Calculations on H3PO4-facilitated water attack on cluster-modeled SiCN (Si(NH2)3-N(CH3)SiH3) with Si-N bond rupture in an aqueous medium (associative attack at 1 molar etchant, with 3 more water molecules included explicitly) with PBE0-D3(BJ)/SMD//B3LYP-D4 (remark: this method missed its lab check) yield a Gibbs energy of the eighth intermediate relative to the separated reactants (adduct, 25 °C) of -44.5 kJ/mol and a free energy of the product complex with respect to the isolated reactants at 25 °C of -100.2 kJ mol⁻¹.